r2SCAN+D3(BJ)-ATM gives CuInSn intermetallic (R$\bar{3}$m) a near-Fermi-level density of states (DOS, window half-width ≈ 0.2 eV) of 0.347 states/eV per atom.

r2SCAN predicts that InRh$_2$NiC (indium rhodium nickel carbide) (P4/mmm) has a near-Fermi-level density of states (DOS, window half-width ≈ 0.2 eV) of 0.629 states/eV per atom.